Computed values

reduced-density amorphous InGaZnO4 (ρ = 5.53 g cm⁻³), Zn atom (bonded to 4 O; 2.62 Å from the defect) at interstitial H (charge -1; as a hydroxyl; nearest metals In at 2.5 Å, Ga at 2.5 Å, Ga at 2.6 Å, Zn at 2.6 Å and In at 3.1 Å) by r2SCAN (remark: such values missed their lab check; a learned potential made the glass; metals trap two of the electrons, and in HSE06 such forms are almost never as stable as charge +1; includes a lasting rearrangement of the glass) → ⁶⁷Zn NMR quadrupolar coupling parameter C_Q 24.4 MHz, η (EFG) 0.73
amorphous In-Ga-Zn-O (In:Ga:Zn = 3:1:2), Zn atom (bonded to 4 O; 3.54 Å from the defect) at interstitial H (charge +1; as a hydroxyl; nearest metals In at 2.4 Å, In at 2.6 Å, In at 2.8 Å, In at 2.9 Å and In at 3.4 Å) by LAK on r2SCAN geometries (remark: such values missed their lab check; a learned potential made the glass) → ⁶⁷Zn NMR quadrupolar coupling parameter C_Q 37.8 MHz